MgZnCdO₃ (space group P1) by WC → energy of mixing from MgZn2O3 and MgCd2O3 in the Cc structure 7.559 meV/atom